Task: estimate the r2SCAN meta-GGA result for Ca2Mg (Cmcm).
Answer: width of hyperbolic range 0.00 eV and mean interband ε2 from 800 to 2500 nm 26

Q: What does r²SCAN+rVV10 give for C6H6F4N2O3 (P21)?
A: The electron effective mass is 5.40 m_e.

Task: estimate the r²SCAN+rVV10 result for C11H8ClN5O7 (P-1).
Answer: mean Bader charge (C) 0.34 e, mean Bader charge (H) 0.28 e, mean Bader charge (O) -0.60 e, mean Bader charge (N) -0.32 e and mean Bader charge (Cl) -0.15 e

Task: estimate the r2SCAN meta-GGA result for Ag2HgTcF8 (P2/m).
Answer: mean Bader basin volume (Ag) 19.9 Å³, mean Bader basin volume (Hg) 21.8 Å³, mean Bader basin volume (Tc) 10.5 Å³ and mean Bader basin volume (F) 14.6 Å³